First-principles data

HSE12s predicts that Ga2Mg2Ca [I4/mmm, #139] has a DOS near EF (about ±0.2 eV) of 0.395 states/eV per atom.

optPBE-vdW gives PbSiGe2 [C2/m] (+2% uniaxial strain along [010]) a DOS near EF (about ±0.2 eV) of 0.074 states/eV per atom.

LDA gives cubic Laves phase Cr2Ta (uniaxially strained by +2% along [111]) a DOS near EF (about ±0.2 eV) of 1.061 states/eV per atom.

LDA gives ordered InP0.2As0.4Sb0.4 [C2/m, #12] (+6.75% shear deformation between [001] and [010]) a DOS near EF (about ±0.2 eV) of 0.508 states/eV per atom.

rev-vdW-DF2 gives SrIn5 [P6/mmm] a DOS near EF (about ±0.2 eV) of 0.495 states/eV per atom.

HSEsol+SOC predicts that Ni2AuCd [P4/mmm] (+1% uniaxial strain along [100], other dimensions held) has a DOS near EF (about ±0.2 eV) of 0.332 states/eV per atom and a Fermi velocity averaged over the Fermi surface of 6.396 10⁵ m/s.

LDA predicts that Pt3CuMo4 [Amm2, #38] has a DOS near EF (about ±0.2 eV) of 0.693 states/eV per atom.

HSE06 gives PbVO2 [R-3m, #166] (uniaxially strained by +1% along [1-100]) a DOS near EF (about ±0.2 eV) of 0.099 states/eV per atom, a spin polarization around the Fermi energy of 26.03 %, a highest spin moment of any atom of 1.678 μB, an E_strain of -5.901 meV atom⁻¹ and a σ (uniaxial, tension positive) of -3.159 GPa.

r²SCAN+SOC predicts that Pt8Ta [I4/mmm, #139] has a DOS near EF (about ±0.2 eV) of 0.822 states/eV per atom.

r²SCAN predicts that PdIn2 [R-3m] has a DOS near EF (about ±0.2 eV) of 0.369 states/eV per atom and a Fermi velocity averaged over the Fermi surface of 9.358 10⁵ m/s.

HISS predicts that Ti3Mg5 [I4/mmm, #139] has a DOS near EF (about ±0.2 eV) of 0.743 states/eV per atom.

rMS-RPBEl gives SbB3P2As2 [P3m1, #156] a DOS near EF (about ±0.2 eV) of 0.116 states/eV per atom.

HSEsol+SOC predicts that WSiC2 [P63mc] has a DOS near EF (about ±0.2 eV) of 0.250 states/eV per atom.

rMS-RPBEl gives ordered TiPtAuIn0.5Al0.5 [P-4m2, #115] a DOS near EF (about ±0.2 eV) of 0.560 states/eV per atom.

HSE06 predicts that Pd4Ti [I4/m, #87] has a DOS near EF (about ±0.2 eV) of 0.729 states/eV per atom.

rev-vdW-DF2 gives Pt3YP [I4mm, #107] a DOS near EF (about ±0.2 eV) of 0.385 states/eV per atom.

PBEsol predicts that C49 TiSi2 [Cmcm] (+4.5% uniaxial strain along [001], other dimensions held) has a DOS near EF (about ±0.2 eV) of 0.284 states/eV per atom, an E_strain of 25.95 meV atom⁻¹ and a σ (uniaxial, tension positive) of 12.63 GPa.

WC+SOC predicts that AuRuHf2 [Fm-3m, #225] has a DOS near EF (about ±0.2 eV) of 0.805 states/eV per atom and a Fermi velocity averaged over the Fermi surface of 4.605 10⁵ m/s.

HSE06 gives LiPd2Ca2 [Immm, #71] a DOS near EF (about ±0.2 eV) of 0.322 states/eV per atom.

r²SCAN predicts that CaCuO2 [P4/mmm] (+3% biaxial strain in the (100) plane, other dimensions held) has a DOS near EF (about ±0.2 eV) of 0.178 states/eV per atom, a Fermi velocity averaged over the Fermi surface of 6.694 10⁵ m/s, an E_strain of 17.64 meV atom⁻¹ and an average in-plane stress (tensile positive) of 7.466 GPa.

r²SCAN gives WC-type TaAs a DOS near EF (about ±0.2 eV) of 0.140 states/eV per atom.

optB88-vdW predicts that AlCa4As [P4/mmm, #123] has a DOS near EF (about ±0.2 eV) of 0.497 states/eV per atom.

r²SCAN-L predicts that Al2Co2Ti [I4/mmm, #139] (external pressure of 6 GPa) has a DOS near EF (about ±0.2 eV) of 0.763 states/eV per atom, a spin polarization around the Fermi energy of -21.62 % and a highest spin moment of any atom of 1.358 μB.

PBEsol gives AgCuTi4 [P4/mmm, #123] a DOS near EF (about ±0.2 eV) of 0.628 states/eV per atom.